compound  case  method  remark  log10 of the uptake rate on W(110) over that on fluorinated Si3N4 (150 °C)
bare W(110) versus amorphous Si3N4 with 4.3 F and 4.3 NH per nm²  initial uptake of tetrakis(dimethylamido)hafnium with no inhibitor, at 10 Pa precursor  transition-state theory on optB88-vdW//r²SCAN+rVV10 (no better than guessing on published processes)  r2SCAN+rVV10 missed its lab check on sticking probabilities; first steps on ideal surfaces, not a film's selectivity; one patch of a glass that a learned potential made; the slab has a lower form; this approach missed its lab check on selectivity; uptake on W(110) may be too high  0.3